* In4PAs3 (space group R3m), +1.2% strain applied along the [11-20] axis: PBEsol computed E_gap 0.00 eV
* Sr2HgMoO6 (space group Fm-3m), under an applied pressure of 7.5 GPa: PBE (remark: doubtful) computed E_gap 1.69 eV
* Nb2TiVS8 (space group Cm), under biaxial strain of +2% in the (001) plane: PBEsol mean density of states in a window of roughly ±0.4 eV centred on EF 0.479 states/eV per atom, spin polarization near EF 21.66 %, maximum spin magnetic moment on a single atom 0.878 Bohr magnetons, strain energy per atom 8.402 meV per atom, avg. in-plane stress (+ = tension) 3.133 GPa
* TaS2, sheet: PET-OMAD-S (machine-learned potential) lowest optical-branch frequency at the BZ center (negative for an imaginary mode) 237.9 cm-1